Simulation summary

Calculations on the reaction BHOC(CH3)(CHC(CH3)(O))* → acac* + BH* on Ru(10-11) (acac: acetylacetonate) with harmonic transition-state theory on optB88-vdW//rev-vdW-DF2 (remark: the same calculation in rev-vdW-DF2 missed its lab check on barriers; a lower path, on which other bonds change too, may exist; the barrier may be too low, as DFT didn't follow the whole path) yield a base-10 logarithm of the forward reaction rate constant in s⁻¹ at 200 °C of 2.3, a base-10 logarithm of the forward reaction rate constant in s⁻¹ at 300 °C of 4.2, a base-10 logarithm of the forward reaction rate constant in s⁻¹ at 400 °C of 5.6 and a log10 of the reverse rate coefficient in s⁻¹ per surface site at 300 °C, for unit coverages of the reacting species of 0.7. Calculations on the reaction Mo(CH2CHCH2)Cp(CO)2* + O* → Mo(CH2CHCH2)(CO)2* + cyclo[CH(O)CHCHCHCH]* on Mo(110) with harmonic transition-state theory on r²SCAN+rVV10//rev-vdW-DF2 (remark: the same calculation in rev-vdW-DF2 missed its lab check on barriers; the saddle is only one stage's, and another may be higher; DFT didn't follow the whole path) yield a common logarithm of the rate constant of the forward reaction in s⁻¹ per site, at 200 °C and unit coverages of -26.0, a common logarithm of the rate constant of the forward reaction in s⁻¹ per site, at 300 °C and unit coverages of -19.2, a common logarithm of the rate constant of the forward reaction in s⁻¹ per site, at 400 °C and unit coverages of -14.5 and a log10 of the reverse rate coefficient in s⁻¹ per surface site at 300 °C, for unit coverages of the reacting species of -9.7. With harmonic transition-state theory on RPBE//rev-vdW-DF2, we obtain for the reaction SiFI2(a) → SiI2(a) + F(a) on IrSi(011), Si termination, b < a < c axis convention a base-10 logarithm of the forward reaction rate constant in s⁻¹ at 200 °C of 7.2, a base-10 logarithm of the forward reaction rate constant in s⁻¹ at 300 °C of 8.1, a base-10 logarithm of the forward reaction rate constant in s⁻¹ at 400 °C of 8.8 and a log10 of the reverse rate coefficient in s⁻¹ per surface site at 300 °C, for unit coverages of the reacting species of 2.9. Calculations on the reaction cyclo[CH(SiI2)CHCHCHCH]* → (Cp)* + SiI2* on Si-terminated C49-TiSi2(021) (axes a < c < b) with harmonic transition-state theory on rev-vdW-DF2 (remark: this method missed its lab check on barriers) yield a base-10 logarithm of the forward reaction rate constant in s⁻¹ at 200 °C of 1.4, a base-10 logarithm of the forward reaction rate constant in s⁻¹ at 300 °C of 3.8 and a base-10 logarithm of the forward reaction rate constant in s⁻¹ at 400 °C of 5.6.